Simulation summary

harmonic transition-state theory on optB88-vdW//rev-vdW-DF2 gives the reaction MoH2Cp2* → MoH2(cyclo[CCHCHCHCH])(Cp)* + H* on Mo(110) precovered with 4.6 NH per nm² (in-plane cell area 1.75 nm²) (remark: the same calculation in rev-vdW-DF2 missed its lab check on clean surfaces' barriers; may be too fast, as any rise to the separated fragments isn't counted) a log10 of the forward rate constant in s⁻¹ at 200 °C of 2.1, a log10 of the forward rate constant in s⁻¹ at 300 °C of 4.1, a log10 of the forward rate constant in s⁻¹ at 400 °C of 5.5 and a base-10 logarithm of the reaction probability per incident gas molecule at 300 °C, if not blocked by the layer of 0.0.
harmonic transition-state theory on r2SCAN+rVV10//rev-vdW-DF2 predicts that CH loss from cyclo[C(CCH)CCHCHCHCH]* on Ru(10-15) to give cyclo[C(C)CCHCHCHCH]* and CH* (remark: the same calculation in rev-vdW-DF2 missed its lab check on barriers) has a log10 of the forward rate constant in s⁻¹ at 200 °C of 3.2, a log10 of the forward rate constant in s⁻¹ at 300 °C of 4.9, a log10 of the forward rate constant in s⁻¹ at 400 °C of 6.2 and a log₁₀(k_−1/s⁻¹), reverse step, per site with θ = 1 for each reacting adsorbate, T = 300 °C of 0.5.
harmonic transition-state theory on rev-vdW-DF2 predicts that the reaction SiH2N(CH3)2* → N(CH3)2* + SiH2* on Si-terminated MnP-type RhSi(011) (axes b < a < c) (remark: this method missed its lab check on barriers) has a log10 of the forward rate constant in s⁻¹ at 200 °C of 7.6, a log10 of the forward rate constant in s⁻¹ at 300 °C of 8.6, a log10 of the forward rate constant in s⁻¹ at 400 °C of 9.4 and a log₁₀(k_−1/s⁻¹), reverse step, per site with θ = 1 for each reacting adsorbate, T = 300 °C of 11.4.
harmonic transition-state theory on rev-vdW-DF2 predicts that IrO* dissociation to Ir* and O* on the Ir(211) surface (remark: this method missed its lab check on barriers; the barrier may be too low, as DFT didn't follow the whole path) has a log10 of the forward rate constant in s⁻¹ at 200 °C of 0.6, a log10 of the forward rate constant in s⁻¹ at 300 °C of 2.7, a log10 of the forward rate constant in s⁻¹ at 400 °C of 4.1 and a log₁₀(k_−1/s⁻¹), reverse step, per site with θ = 1 for each reacting adsorbate, T = 300 °C of 3.9.
harmonic transition-state theory on rev-vdW-DF2 predicts that the reaction Al(CH3CH(CH3)O)(N(CH3)2)2* → Al(N(CH3)2)2* + CH3CH(CH3)O* on Al-terminated Al3Ti(110) (remark: this method missed its lab check on barriers) has a log10 of the forward rate constant in s⁻¹ at 200 °C of 6.3, a log10 of the forward rate constant in s⁻¹ at 300 °C of 7.6, a log10 of the forward rate constant in s⁻¹ at 400 °C of 8.4, a log₁₀(k_−1/s⁻¹), reverse step, per site with θ = 1 for each reacting adsorbate, T = 300 °C of 6.1 and a reactive sticking coefficient at 300 °C (log10) of 0.0.
harmonic transition-state theory on rev-vdW-DF2 predicts that the reaction TaCp(CO)3* → TaCp(CO)2* + CO* on Al-terminated Al3Ta(110) (remark: this method missed its lab check on barriers) has a log10 of the forward rate constant in s⁻¹ at 200 °C of 1.1, a log10 of the forward rate constant in s⁻¹ at 300 °C of 3.2, a log10 of the forward rate constant in s⁻¹ at 400 °C of 4.7 and a log₁₀(k_−1/s⁻¹), reverse step, per site with θ = 1 for each reacting adsorbate, T = 300 °C of 2.3.
harmonic transition-state theory on r2SCAN+rVV10//rev-vdW-DF2 predicts that the reaction ScHI2* + H* → ScI2* + H2* on Al/Sc-terminated Al3Sc(111) (remark: the same calculation in rev-vdW-DF2 missed its lab check on barriers; the saddle is only one stage's, and another may be higher; DFT didn't follow the whole path) has a log10 of the forward reaction rate per site in s⁻¹ at unit coverages and 200 °C of 4.1, a log10 of the forward reaction rate per site in s⁻¹ at unit coverages and 300 °C of 5.7, a log10 of the forward reaction rate per site in s⁻¹ at unit coverages and 400 °C of 6.9 and a log₁₀(k_−1/s⁻¹), reverse step, per site with θ = 1 for each reacting adsorbate, T = 300 °C of 10.6.
harmonic transition-state theory on RPBE//rev-vdW-DF2 predicts that the reaction Ti(HN(CH3)2)(N(CH3)2)2Cp(NH)* → Ti(N(CH3)2)2Cp(NH)* + HN(CH3)2* on N/Ti-terminated TiN(100) (remark: the barrier may be far too high, as the path may not begin at the reactant's lowest pose) has a log10 of the forward rate constant in s⁻¹ at 200 °C of 8.5, a log10 of the forward rate constant in s⁻¹ at 300 °C of 9.5, a log10 of the forward rate constant in s⁻¹ at 400 °C of 10.2 and a log₁₀(k_−1/s⁻¹), reverse step, per site with θ = 1 for each reacting adsorbate, T = 300 °C of 4.6.
harmonic transition-state theory on optB88-vdW//rev-vdW-DF2 predicts that the bond-breaking step that turns adsorbed SiH2I2 into adsorbed SiH2I plus iodine adatom on Co/Si-terminated CoSi(100) (remark: the same calculation in rev-vdW-DF2 missed its lab check on barriers; an adsorbate has partly split; it probably has a faster way to split) has a log10 of the forward rate constant in s⁻¹ at 200 °C of 11.2, a log10 of the forward rate constant in s⁻¹ at 300 °C of 11.4 and a log10 of the forward rate constant in s⁻¹ at 400 °C of 11.5.
harmonic transition-state theory on r2SCAN+rVV10//rev-vdW-DF2 gives the splitting of adsorbed MoOI2 into adsorbed MoI2 and one oxygen adatom on the silicon-terminated (10-11) plane of hexagonal MoSi2 (remark: the same calculation in rev-vdW-DF2 missed its lab check on barriers) a log10 of the forward rate constant in s⁻¹ at 200 °C of 4.1, a log10 of the forward rate constant in s⁻¹ at 300 °C of 5.6, a log10 of the forward rate constant in s⁻¹ at 400 °C of 6.7 and a log₁₀(k_−1/s⁻¹), reverse step, per site with θ = 1 for each reacting adsorbate, T = 300 °C of 6.3.
harmonic transition-state theory on rev-vdW-DF2 gives the conversion of adsorbed AlI2 and adsorbed CuCl into adsorbed AlClI2 and adsorbed Cu on Al-terminated θ-CuAl2(001) (remark: this method missed its lab check on barriers) a log10 of the forward reaction rate per site in s⁻¹ at unit coverages and 200 °C of 10.1, a log10 of the forward reaction rate per site in s⁻¹ at unit coverages and 300 °C of 10.6 and a log10 of the forward reaction rate per site in s⁻¹ at unit coverages and 400 °C of 10.9.
harmonic transition-state theory on RPBE//rev-vdW-DF2 predicts that SiH3Br_ads → SiH2Br_ads + H_ads on silicon-terminated Mo5Si3(110) (remark: the barrier may be too low, as DFT didn't follow the whole path; it probably has a faster way to split) has a log10 of the forward rate constant in s⁻¹ at 200 °C of 12.7, a log10 of the forward rate constant in s⁻¹ at 300 °C of 12.7, a log10 of the forward rate constant in s⁻¹ at 400 °C of 12.7, a log₁₀(k_−1/s⁻¹), reverse step, per site with θ = 1 for each reacting adsorbate, T = 300 °C of 6.4 and a reactive sticking coefficient at 300 °C (log10) of -0.1.
harmonic transition-state theory on optB88-vdW//rev-vdW-DF2 gives the reaction Al(Me-amd)Cl2* → AlCl2* + Me-amd* on Al/Ir-terminated IrAl(110) (Me-amd: N,N'-dimethylacetamidinate) (remark: the same calculation in rev-vdW-DF2 missed its lab check on barriers) a log10 of the forward rate constant in s⁻¹ at 200 °C of 11.4, a log10 of the forward rate constant in s⁻¹ at 300 °C of 11.9, a log10 of the forward rate constant in s⁻¹ at 400 °C of 12.2 and a reactive sticking coefficient at 300 °C (log10) of 0.0.
harmonic transition-state theory on r2SCAN+rVV10//rev-vdW-DF2 predicts that the bond-breaking step that turns adsorbed CH3OH into adsorbed CH3O plus hydrogen adatom on Al/Co-terminated CoAl(110) (remark: the same calculation in rev-vdW-DF2 missed its lab check on barriers; the slab's lower magnetic state isn't used) has a log10 of the forward rate constant in s⁻¹ at 200 °C of 10.5, a log10 of the forward rate constant in s⁻¹ at 300 °C of 10.9, a log10 of the forward rate constant in s⁻¹ at 400 °C of 11.2, a log₁₀(k_−1/s⁻¹), reverse step, per site with θ = 1 for each reacting adsorbate, T = 300 °C of -2.6 and a reactive sticking coefficient at 300 °C (log10) of -0.1.
harmonic transition-state theory on optB88-vdW//rev-vdW-DF2 predicts that the reaction Rh(EtCp)* → Rh(cyclo[C(CHCH3)CHCHCHCH])* + H* on Rh(111) precovered with 3.0 I per nm² (1.01 nm² cell) (remark: the same calculation in rev-vdW-DF2 missed its lab check on clean surfaces' barriers) has a log10 of the forward rate constant in s⁻¹ at 200 °C of 3.7, a log10 of the forward rate constant in s⁻¹ at 300 °C of 5.2, a log10 of the forward rate constant in s⁻¹ at 400 °C of 6.4 and a log₁₀(k_−1/s⁻¹), reverse step, per site with θ = 1 for each reacting adsorbate, T = 300 °C of 4.5.
harmonic transition-state theory on optB88-vdW//rev-vdW-DF2 predicts that Ta(HI)(NH)I2* → Ta(NH)I2* + HI* on TaN(10-11) (ε phase, N-term.) (remark: the same calculation in rev-vdW-DF2 missed its lab check on barriers; only an estimate, as no saddle converged) has a log10 of the forward rate constant in s⁻¹ at 200 °C of 11.8, a log10 of the forward rate constant in s⁻¹ at 300 °C of 11.9, a log10 of the forward rate constant in s⁻¹ at 400 °C of 12.0 and a log₁₀(k_−1/s⁻¹), reverse step, per site with θ = 1 for each reacting adsorbate, T = 300 °C of 3.1.
harmonic transition-state theory on RPBE//rev-vdW-DF2 gives the reaction HCO* → CH* + O* on Ni/Si-terminated NiSi(010) (axes b < a < c) a log10 of the forward rate constant in s⁻¹ at 200 °C of 3.1, a log10 of the forward rate constant in s⁻¹ at 300 °C of 4.9, a log10 of the forward rate constant in s⁻¹ at 400 °C of 6.1 and a log₁₀(k_−1/s⁻¹), reverse step, per site with θ = 1 for each reacting adsorbate, T = 300 °C of -5.0.
harmonic transition-state theory on r2SCAN+rVV10//rev-vdW-DF2 predicts that SiHF3_ad → SiHF2_ad + F_ad on PtSi (011) (Si-terminated, axes b < a < c) (remark: the same calculation in rev-vdW-DF2 missed its lab check on barriers) has a log10 of the forward rate constant in s⁻¹ at 200 °C of 3.9, a log10 of the forward rate constant in s⁻¹ at 300 °C of 5.3, a log10 of the forward rate constant in s⁻¹ at 400 °C of 6.2, a log₁₀(k_−1/s⁻¹), reverse step, per site with θ = 1 for each reacting adsorbate, T = 300 °C of -4.6 and a reactive sticking coefficient at 300 °C (log10) of -7.8.
harmonic transition-state theory on r2SCAN+rVV10//rev-vdW-DF2 gives cyclo[CH(SiCl2)CHCHCHCH](ads) → Cp(ads) + SiCl2(ads) on the mixed Ru/Si-terminated (110) surface of CsCl-structured RuSi (remark: the same calculation in rev-vdW-DF2 missed its lab check on barriers) a log10 of the forward rate constant in s⁻¹ at 200 °C of 2.0, a log10 of the forward rate constant in s⁻¹ at 300 °C of 4.0, a log10 of the forward rate constant in s⁻¹ at 400 °C of 5.3 and a log₁₀(k_−1/s⁻¹), reverse step, per site with θ = 1 for each reacting adsorbate, T = 300 °C of 6.9.
harmonic transition-state theory on RPBE//rev-vdW-DF2 gives the elementary step SiClN(CH3)2* + * → N(CH3)2* + SiCl* on Si-terminated NiSi2(111) a log10 of the forward rate constant in s⁻¹ at 200 °C of 11.4, a log10 of the forward rate constant in s⁻¹ at 300 °C of 11.8, a log10 of the forward rate constant in s⁻¹ at 400 °C of 12.1 and a log₁₀(k_−1/s⁻¹), reverse step, per site with θ = 1 for each reacting adsorbate, T = 300 °C of 10.4.
harmonic transition-state theory on rev-vdW-DF2 predicts that the reaction Zr(CH3NCH2)(N(CH3)2)2(Cp)* → Zr(N(CH3)2)2(Cp)* + CH3NCH2* on Si-terminated ZrSi2(021) (axes c < a < b) (remark: this method missed its lab check on barriers) has a log10 of the forward rate constant in s⁻¹ at 200 °C of 1.3, a log10 of the forward rate constant in s⁻¹ at 300 °C of 3.4, a log10 of the forward rate constant in s⁻¹ at 400 °C of 4.8 and a log₁₀(k_−1/s⁻¹), reverse step, per site with θ = 1 for each reacting adsorbate, T = 300 °C of -2.6.
harmonic transition-state theory on optB88-vdW//rev-vdW-DF2 gives SiClI_ads → SiCl_ads + I_ads on silicon-terminated CoSi2(111) (remark: the same calculation in rev-vdW-DF2 missed its lab check on barriers; the saddle has no imaginary mode on a rigid slab) a log10 of the forward rate constant in s⁻¹ at 200 °C of 9.6, a log10 of the forward rate constant in s⁻¹ at 300 °C of 10.2, a log10 of the forward rate constant in s⁻¹ at 400 °C of 10.6 and a log₁₀(k_−1/s⁻¹), reverse step, per site with θ = 1 for each reacting adsorbate, T = 300 °C of 8.3.
harmonic transition-state theory on RPBE//rev-vdW-DF2 gives the adsorbed-state conversion of Hf(NH)Br2 into Hf(HBr)NBr on (100)-oriented HfN with hafnium/nitrogen surface termination (remark: the program warned about an electronic state; probably too high; only an estimate, as no saddle converged) a log10 of the forward rate constant in s⁻¹ at 200 °C of -18.9, a log10 of the forward rate constant in s⁻¹ at 300 °C of -13.1, a log10 of the forward rate constant in s⁻¹ at 400 °C of -9.0 and a log10 k_r (s⁻¹) for the reverse reaction at 300 °C of 9.3.
harmonic transition-state theory on optB88-vdW//rev-vdW-DF2 predicts that the reaction of adsorbed TiBr4 with adsorbed AlH2 to give adsorbed AlH2Br and adsorbed TiBr3 on Al-terminated γ-TiAl(110) (remark: the same calculation in rev-vdW-DF2 missed its lab check on barriers) has a log10 of the forward reaction rate per site in s⁻¹ at unit coverages and 200 °C of 9.7, a log10 of the forward reaction rate per site in s⁻¹ at unit coverages and 300 °C of 10.2 and a log10 of the forward reaction rate per site in s⁻¹ at unit coverages and 400 °C of 10.6.
harmonic transition-state theory on optB88-vdW//rev-vdW-DF2 predicts that the reaction CH3N(CH3)CHCHN(CH3)CH3* + O* → CH3N(CH3)CHCN(CH3)CH3* + OH* on the Co(0001) surface (remark: the same calculation in rev-vdW-DF2 missed its lab check on barriers) has a log10 of the forward reaction rate per site in s⁻¹ at unit coverages and 200 °C of 4.0, a log10 of the forward reaction rate per site in s⁻¹ at unit coverages and 300 °C of 5.6, a log10 of the forward reaction rate per site in s⁻¹ at unit coverages and 400 °C of 6.7 and a log₁₀(k_−1/s⁻¹), reverse step, per site with θ = 1 for each reacting adsorbate, T = 300 °C of 5.0.
harmonic transition-state theory on optB88-vdW//rev-vdW-DF2 gives the reaction SiH3SiH* → SiH3* + SiH* on Ni-terminated δ-Ni2Si(100) (axes b < a < c) (remark: the same calculation in rev-vdW-DF2 missed its lab check on barriers) a log10 of the forward rate constant in s⁻¹ at 200 °C of 11.0, a log10 of the forward rate constant in s⁻¹ at 300 °C of 11.3, a log10 of the forward rate constant in s⁻¹ at 400 °C of 11.5 and a log₁₀(k_−1/s⁻¹), reverse step, per site with θ = 1 for each reacting adsorbate, T = 300 °C of 7.4.
harmonic transition-state theory on RPBE//rev-vdW-DF2 gives the reaction SiBrCl2* → SiBrCl* + Cl* on Si-terminated TiSi(210) (axes b < c < a) a log10 of the forward rate constant in s⁻¹ at 200 °C of 11.4, a log10 of the forward rate constant in s⁻¹ at 300 °C of 11.6, a log10 of the forward rate constant in s⁻¹ at 400 °C of 11.8 and a log₁₀(k_−1/s⁻¹), reverse step, per site with θ = 1 for each reacting adsorbate, T = 300 °C of 10.7.
harmonic transition-state theory on RPBE//rev-vdW-DF2 gives Si2Cl6(ads) → SiCl2SiCl3(ads) + Cl(ads) on Si-terminated Mo3Si(110) (remark: DFT didn't follow the whole path; the reactant is unbound in this method, so this means little) a log10 of the forward rate constant in s⁻¹ at 200 °C of 10.8, a log10 of the forward rate constant in s⁻¹ at 300 °C of 11.1 and a log10 of the forward rate constant in s⁻¹ at 400 °C of 11.2.
harmonic transition-state theory on rev-vdW-DF2 predicts that the reaction CCCH2O* → CH2CC* + O* on Cu(111) (remark: this method missed its lab check on barriers) has a log10 of the forward rate constant in s⁻¹ at 200 °C of 5.4, a log10 of the forward rate constant in s⁻¹ at 300 °C of 6.8, a log10 of the forward rate constant in s⁻¹ at 400 °C of 7.8 and a log₁₀(k_−1/s⁻¹), reverse step, per site with θ = 1 for each reacting adsorbate, T = 300 °C of 8.2.
harmonic transition-state theory on RPBE//rev-vdW-DF2 predicts that the transfer of one hydrogen atom from adsorbed CH3CHCH2 to the Mo/N-terminated β-Mo2N(001) surface to leave adsorbed CH3CHCH has a log10 of the forward rate constant in s⁻¹ at 200 °C of 8.4, a log10 of the forward rate constant in s⁻¹ at 300 °C of 9.2, a log10 of the forward rate constant in s⁻¹ at 400 °C of 9.8, a log₁₀(k_−1/s⁻¹), reverse step, per site with θ = 1 for each reacting adsorbate, T = 300 °C of 7.5 and a reactive sticking coefficient at 300 °C (log10) of -7.1.